Calculated properties

F on O's site in amorphous In-Ga-Zn oxide (In:Ga:Zn = 5:1:6), at an O site originally bonded to Zn at 1.94 Å, Zn at 1.97 Å, Zn at 2.03 Å, In at 2.10 Å by HISS (remark: a learned potential made the glass; not checked against measurements; one site in one model) => Fermi level, counted upwards from the conduction band minimum, at which the ion takes two electrons and parts into a neutral O vacancy and a distant ion (charge +1) 0.73 eV
substitutional F at the O site in amorphous InGaZnO4 quenched at 3 K/ps, O site with d(O–Ga) = 1.82 Å, d(O–Zn) = 1.91 Å, d(O–In) = 2.07 Å in the defect-free cell by DD-PBE0 (remark: a learned potential made the glass; not checked against measurements; one site in one model) => Fermi level, counted upwards from the conduction band minimum, at which the ion takes two electrons and parts into a neutral O vacancy and a distant ion (charge +1) 0.18 eV
fluorine substituting for oxygen in amorphous In2O3, O site, d(O–In) = 2.12, 2.12, 2.18, 2.25 Å in the pristine structure by r2SCAN (remark: a learned potential made the glass; not checked against measurements; one site in one model) => Fermi level, counted upwards from the conduction band minimum, at which the ion takes two electrons and parts into a neutral O vacancy and a distant ion (charge +1) 1.28 eV
substitutional Cl on the O site in amorphous Ga-Zn-O (Ga:Zn = 1:5), average over sites by HISS (remark: a learned potential made the glass; not checked against measurements) => Fermi level, counted upwards from the conduction band minimum, at which the ion takes two electrons and parts into a neutral O vacancy and a distant ion (charge +1) -0.10 eV
chlorine-on-oxygen substitutional defect in amorphous indium-gallium-zinc oxide (In:Ga:Zn molar ratio of 1:1:4), at an O site with original Zn–O bonds of 1.97 and 1.97 Å and In–O bonds of 2.08 and 2.48 Å by HSE06 (relaxed in HSE06) (remark: a learned potential made the glass; not checked against measurements; one site in one model; includes a lasting rearrangement of the glass) => Fermi level, counted upwards from the conduction band minimum, at which the ion takes two electrons and parts into a neutral O vacancy and a distant ion (charge +1) 0.31 eV
substitutional Cl on the O site in amorphous Ga-Zn-O (Ga:Zn = 1:1), site: O, original bonds: O–Ga 1.85 Å, O–Ga 1.89 Å, O–Zn 1.97 Å by HISS (remark: a learned potential made the glass; not checked against measurements; one site in one model) => Fermi level, counted upwards from the conduction band minimum, at which the ion takes two electrons and parts into a neutral O vacancy and a distant ion (charge +1) -0.51 eV
substitutional Cl on the O site in amorphous In-Zn-O (In:Zn = 1:5), average over sites by HSE06 (relaxed in HSE06) (remark: a learned potential made the glass; not checked against measurements; the sites that gave a value needn't be typical; some of the neutral vacancies are shallow in r2SCAN, and may ionise in a larger cell) => Fermi level, counted upwards from the conduction band minimum, at which the ion takes two electrons and parts into a neutral O vacancy and a distant ion (charge +1) 0.85 eV
substitutional F on the O site in amorphous In-Zn-O (In:Zn = 5:1), O site, d(O–In) = 2.08, 2.13, 2.17, 2.27 Å in the pristine structure by DD-PBE0 (remark: a learned potential made the glass; not checked against measurements; one site in one model; includes a lasting rearrangement of the glass) => Fermi level, counted upwards from the conduction band minimum, at which the ion takes two electrons and parts into a neutral O vacancy and a distant ion (charge +1) 0.69 eV